Simulation summary

## polar orthorhombic (Pca21) Hf0.5Zr0.5O2 with uncompensated vacancies on 3.12% of the O sites, stress-free, one quasi-random Hf16Zr16O62 cell, single domain, axis 1 the long one and 3 along the polarization as counted from fluorite
r2SCAN+rVV10 results
e33^clamped-ion: 0.65 C/m²
internal-strain term of e33: -2.49 C/m²
C33 (clamped-ion): 420 GPa

## polar orthorhombic (Pca21) Hf0.5Zr0.5O2 with Si on 3.12% of the cation sites, stress-free, one quasi-random Zr16Hf15SiO64 cell, single domain, axis 1 the long one and 3 along the polarization as counted from fluorite
r2SCAN+rVV10 results
e33^clamped-ion: 0.59 C/m²
internal-strain term of e33: -1.90 C/m²
C33 (clamped-ion): 434 GPa

## (Mg, Hf)-codoped w-AlN with Mg on 16.7% and Hf on 16.7% of cation sites, (0001) growth plane, +3% biaxial strain, one quasi-random Al32Mg8Hf8N48 simulation cell, free of domain walls
r2SCAN+rVV10 results
e33^clamped-ion: -0.23 C/m²
internal-strain term of e33: 3.74 C/m²
C33 (clamped-ion): 353 GPa

## columnar-ordered La-substituted wurtzite AlN (La on 16.7% of cation sites, filled columns parallel to the c axis), relaxed lattice, Al40La8N48 simulation cell, single ferroelectric domain
r2SCAN+rVV10 results
e33^clamped-ion: -0.58 C/m²
internal-strain term of e33: 1.48 C/m²
C33 (clamped-ion): 432 GPa